Computed values

Formula, Symmetry, System, Method, Remark, Result
NiW, P4/mmm, "(110) surface, 7.5 Å film", GGA-PBE, -, work function 4.42 eV
HfSn2Te3S2Se, -, atomically thin sheet, GGA-PBE, doubtful: it includes the strain energy of another functional's geometry, energy of mixing from HfSn2S5Se and HfSn2Te5Se as such sheets -19.77 meV/atom